Calculated properties

MS2 predicts that ZrInC2 (space group P2/m) (remark: doubtful: it includes the strain energy of another functional's geometry) has a ΔEf of 0.4 eV per atom.
PET-OMAD-S (machine-learned potential) predicts that Zn(Pd)^{0} (next to 3 La, 3 Pd and 6 Zn) in LaYPd5Zn5 (space group P3m1) (36-atom cell, from the pure elements) has a ΔEf of 0.7 eV.
PBE+D3(BJ) gives Ge(Al) (site 5 of 8) in Al4P3As (space group Pm) (12.5% Ge) a calculated largest spacing between adjacent energy levels near the Fermi level of 1.038 eV and a calculated energy gap between occupied and unoccupied states of 0.000 eV.
Experimentally, undoped Cs2SnBr3I3 (cubic, Fm-3m) has a band gap of 1.43 eV. PBE0 gives Te(Br) (site 2 of 2) in Cs2SnBr3I3 (space group Fmm2) (1 in 12) a calculated largest spacing between adjacent energy levels near the Fermi level of 1.806 eV, a calculated energy gap between occupied and unoccupied states of 1.806 eV, a total spin magnetic moment of the cell of 1 Bohr magnetons and a largest atomic spin magnetic moment of 0.462 Bohr magnetons.